{"compound": "Si", "system": "zinc–sodium complex (Zn_Si–Na_i), charge 0, spin 1/2, about Cs symmetry, nucleus: Na with 1 Zn at 2.50 Å and 9 Si at 2.54 to 2.83 Å, part of the defect, 2.77 Å from the atom with the most spin", "method": "r²SCAN on HSE06 geometries", "remark": "probably depends on the cell's size; the isotropic part lacks core polarization", "²³Na isotropic hyperfine coupling constant [MHz]": -1.73, "²³Na axial hyperfine parameter b (with A∥ = a + 2b) [MHz]": 1.70}